First-principles data

Formula & Symmetry & Method & Result \\
\hline
AsSe$_{2}$ & C2/m & r²SCAN+rVV10 & C44 3.8 GPa; C55 9.2 GPa; C66 25.6 GPa; C15 3.7 GPa; C25 -2.0 GPa; C35 -1.6 GPa \\
Nb$_{5}$In & P4/mmm & r2SCAN meta-GGA & C11 241 GPa; C12 126 GPa; C13 118 GPa; C33 229 GPa; C44 33.8 GPa; C66 60.1 GPa \\